First-principles data

r²SCAN run on AlB2N3 (Imm2) finished: longest Al–X distance (X = first-shell neighbor) = 1.864 Å